Calculated properties

Within rev-vdW-DF2, CHCHCHCHCHCH* → CHCHCHCHCCH* + H* on W(110) is found to have a C-H distance in the transition state (breaking bond) of 1.41 Å, a magnitude of the transition state's imaginary frequency (rigid slab) of 613 cm-1, a net Bader charge on the adsorbate in the transition state of -2.27 e and a zero-point correction to the forward barrier of -0.09 eV.

Within rev-vdW-DF2, the reaction RuCp2* → Ru(cyclo[CCHCHCHCH])(Cp)* + H* on Ru(10-15) precovered with 8.9 NH per nm² (cell cross-section 1.69 nm^2) is found to have a C-H distance in the transition state (breaking bond) of 1.40 Å, a magnitude of the transition state's imaginary frequency (rigid slab) of 561 cm-1, a net Bader charge on the adsorbate in the transition state of -0.24 e and a zero-point correction to the forward barrier of -0.18 eV.

Within rev-vdW-DF2, Pt(CH$_2$CHCH$_2$)$_2$* → Pt(CH$_2$CHCH$_2$)(CH$_2$CCH$_2$)* + H* on Pt(111) is found to have a C-H distance in the transition state (breaking bond) of 1.62 Å, a magnitude of the transition state's imaginary frequency (rigid slab) of 790 cm-1, a net Bader charge on the adsorbate in the transition state of 0.20 e and a zero-point correction to the forward barrier of -0.17 eV.

CH$_3$CH$_2$CH$_2$CH$_2$* → CH$_3$CH$_2$CHCH$_2$* + H* on Ir(100) was studied in rev-vdW-DF2, where its C-H distance in the transition state (breaking bond) equals 1.48 Å, its magnitude of the transition state's imaginary frequency (rigid slab) equals 794 cm-1, its net Bader charge on the adsorbate in the transition state equals 0.00 e and its zero-point correction to the forward barrier equals -0.10 eV.

Within rev-vdW-DF2, the formation of CH$_2$CHCH* and H* from CH$_2$CHCH$_2$* on the Al/Rh-terminated RhAl(110) slab with Al(CH$_3$) preadsorbed at a surface density of 4.0 nm⁻² (cell cross-section 1.01 nm^2) is found to have a C-H distance in the transition state (breaking bond) of 1.61 Å, a magnitude of the transition state's imaginary frequency (rigid slab) of 752 cm-1, a net Bader charge on the adsorbate in the transition state of -0.60 e and a zero-point correction to the forward barrier of -0.16 eV.

the reaction cyclo[CCHCHCHCH]* → cyclo[CCCHCHCH]* + H* on Si/Ti-terminated C54-TiSi2(131) (axes a < b < c) was studied in rev-vdW-DF2, where its C-H distance in the transition state (breaking bond) equals 1.44 Å, its magnitude of the transition state's imaginary frequency (rigid slab) equals 1091 cm-1, its net Bader charge on the adsorbate in the transition state equals -1.81 e and its zero-point correction to the forward barrier equals -0.19 eV.

the decomposition step of surface-bound cyclic CCCH$_2$CHCCHCHCH to cyclic CCCHCHCCHCHCH plus adsorbed H on Rh(100) was studied in rev-vdW-DF2, where its C-H distance in the transition state (breaking bond) equals 1.57 Å, its magnitude of the transition state's imaginary frequency (rigid slab) equals 790 cm-1, its net Bader charge on the adsorbate in the transition state equals -0.60 e and its zero-point correction to the forward barrier equals -0.21 eV.

the reaction CH3CH2OH* → CH2CH2OH* + H* on Mo(110) precovered with 5.3 I per nm² (1.12 nm² cell) was studied in rev-vdW-DF2 (remark: the barrier may be too high, as the path starts above the reactants' lowest state), where its C-H distance in the transition state (breaking bond) equals 1.50 Å, its magnitude of the transition state's imaginary frequency (rigid slab) equals 918 cm-1, its net Bader charge on the adsorbate in the transition state equals -0.43 e and its zero-point correction to the forward barrier equals -0.15 eV.

Within rev-vdW-DF2, the CH$_3$C(CH$_2$)CH$_3$* → CH$_3$C(CH)CH$_3$* + H* step on Al-terminated D0₂₃-ZrAl$_3$(110) is found to have a C-H distance in the transition state (breaking bond) of 1.83 Å, a magnitude of the transition state's imaginary frequency (rigid slab) of 862 cm-1, a net Bader charge on the adsorbate in the transition state of -2.03 e and a zero-point correction to the forward barrier of -0.19 eV.

Ru(CH$_3$CH(CH$_2$)CH$_3$)Cl(CO)$_3$* -> Ru(CH$_3$C(CH$_2$)CH$_3$)Cl(CO)$_3$* + H* on RuAl(110), Al/Ru terminated was studied in rev-vdW-DF2, where its C-H distance in the transition state (breaking bond) equals 1.64 Å, its magnitude of the transition state's imaginary frequency (rigid slab) equals 868 cm-1, its net Bader charge on the adsorbate in the transition state equals -2.50 e and its zero-point correction to the forward barrier equals -0.19 eV.

the reaction Ni(tmeda)Cl2* → Ni(CH3N(CH2)CH2CH2N(CH3)CH3)Cl2* + H* on Al-terminated NiAl(100) (tmeda: tetramethylethylenediamine) was studied in rev-vdW-DF2 (remark: the program warned about an electronic state; the barrier may be far too high, as the path may not begin at the reactant's lowest pose; it probably has a faster way to split), where its C-H distance in the transition state (breaking bond) equals 2.18 Å, its magnitude of the transition state's imaginary frequency (rigid slab) equals 150 cm-1, its net Bader charge on the adsorbate in the transition state equals -2.51 e and its zero-point correction to the forward barrier equals -0.20 eV.

Within rev-vdW-DF2, the reaction HCHO* → HCO* + H* on Al/Cu-terminated η2-CuAl(001) (axes b < c < a) is found to have a C-H distance in the transition state (breaking bond) of 1.98 Å, a magnitude of the transition state's imaginary frequency (rigid slab) of 380 cm-1, a net Bader charge on the adsorbate in the transition state of -1.66 e and a zero-point correction to the forward barrier of -0.15 eV.